[RPBE] Ta adatom on Al/Ta-terminated D022 Al3Ta(112), ideal cut (remark: the same calculation in r2SCAN missed its lab check on pure metals' adatoms; its lowest form is Ta on Al's site plus Al adatom; a lower path may exist; uses lower magnetic states in which it wasn't relaxed): energy of the saddle point for diffusion perpendicular to [111̄] with respect to the unreconstructed defect = 0.52 eV